## hydroxylated anatase TiO2(001) at a terminal OH coverage of 4.7 nm⁻², O atom (bonded to H and O, and to Ti of the surface) of intact adsorbed H2O2, coverage 0.78 per nm²
PBEsol ΔSCF on r2SCAN+rVV10 geometries results
remark: not checked against measurements; the real surface's full reconstruction is left out; less sure, as electrons probably drifted into a level that the hole pulls down
O 1s binding energy shift relative to the O atom bonded to H and O in gas-phase H2O2: -0.78 eV

## near-interface Si dangling bond with three O back-bonds at SiO2/Si(001), 3.1 Å into the amorphous SiO2 from interface 1, total charge 0, reaction: Si• + HF → Si-F + H
HISS + transition-state theory with a kT/h prefactor results
remark: one path at one site in one model; the products have a lower arrangement; not checked against measurements
log10 k_−1 (k_−1 in s⁻¹, reverse step, ZPE-corrected) at 125 °C: -12.6
log10 k_−1 (k_−1 in s⁻¹, reverse step, ZPE-corrected) at 400 °C: -2.0